DFT results

| compound | space group | method | remark | result |
|---|---|---|---|---|
| Ba2ZnBi2(110) (Ibam) with a germanium dioxide (110) (P42/mnm) overlayer | - | r2SCAN+rVV10 | - | work of separation 1.07 J m⁻²; closest atomic contact across the interface 2.54 Å; interface dipole 3.31 eV |
| barium magnesium niobate (11-20) (P-3m1)/cadmium sulfide (110) (F-43m) interface | - | r2SCAN+rVV10 with HSE06 band edges | - | valence band offset ΔE_v (positive if lower in CdS) -1.38 eV; conduction band offset ΔE_c (positive if lower in CdS) 0.773 eV |
| antimony triiodide (0001) (R-3)/Ge4As2Te7(0001) (R-3m) interface | - | r2SCAN+rVV10 with HSE06 band edges | - | valence band offset ΔE_v (positive if lower in Ge4As2Te7) -1.72 eV; conduction band offset ΔE_c (positive if lower in Ge4As2Te7) 0.301 eV |
| P63/mmc Na3Sb(10-10) on Pnma Mg2SiO4(010) | - | r2SCAN+rVV10 | - | work of separation 1.15 J m⁻²; closest atomic contact across the interface 2.25 Å; interface dipole -0.671 eV |
| rhombohedral Hf4N3 | No. 166 | DFT (r2SCAN) | - | formation energy per atom -1.7 eV atom⁻¹ |
| monoclinic NaH3Se2O6 (sodium trihydrogen selenite) | No. 14 | r2SCAN+rVV10 | - | bulk elastic modulus 27 GPa |
| a-Hf2La2O7 deposited on gallium nitride | - | r2SCAN with hybrid band edges | a learned potential made the glass; this method failed a lab check: barrier for electrons | electron barrier height 1.92 eV |
| titanium nitride/gallium arsenide (001) Schottky junction | - | DFT (r2SCAN) | - | interfacial energy 1.59 J m⁻² |